{"compound": "antipolar orthorhombic (Pbca) HfO2 with Y on 12.5% of the cation sites and compensating vacancies on 3.12% of the O sites, with the dopants clustered on neighbouring sites", "system": "no external stress, supercell composition Hf₂₈Y₄O₆₂", "method": "r²SCAN+rVV10", "mean Y charge state from Bader partitioning, positive for electron loss [e]": 2.24, "mean Hf charge state from Bader partitioning, positive for electron loss [e]": 2.72, "mean O charge state from Bader partitioning, positive for electron loss [e]": -1.37}
{"compound": "monoclinic (P21/c) ZrO₂ with Y on 3.12% and Gd on 3.12% of cation sites and compensating vacancies on 1.56% of O sites", "system": "σ = 0, single SQS configuration, Zr₃₀YGdO₆₃", "method": "r²SCAN+rVV10", "mean Y charge state from Bader partitioning, positive for electron loss [e]": 2.25, "mean Zr charge state from Bader partitioning, positive for electron loss [e]": 2.68, "mean Gd charge state from Bader partitioning, positive for electron loss [e]": 2.20, "mean O charge state from Bader partitioning, positive for electron loss [e]": -1.35}
{"compound": "HfO₂:Y,H (Pbcn, Y cation fraction 6.25%, H anion fraction 3.12%)", "system": "σ = 0, single SQS configuration, Hf₃₀Y₂O₆₂H₂", "method": "r²SCAN+rVV10", "mean Y charge state from Bader partitioning, positive for electron loss [e]": 2.24, "mean Hf charge state from Bader partitioning, positive for electron loss [e]": 2.73, "mean O charge state from Bader partitioning, positive for electron loss [e]": -1.37, "mean H charge state from Bader partitioning, positive for electron loss [e]": -0.67}
{"compound": "monoclinic (P21/c) ZrO2 with Y on 3.12% of the cation sites and H on 1.56% of the anion sites", "system": "stress-free, one quasi-random Zr31YO63H cell", "method": "r²SCAN+rVV10", "mean Y charge state from Bader partitioning, positive for electron loss [e]": 2.22, "mean Zr charge state from Bader partitioning, positive for electron loss [e]": 2.68, "mean O charge state from Bader partitioning, positive for electron loss [e]": -1.34, "mean H charge state from Bader partitioning, positive for electron loss [e]": -0.64}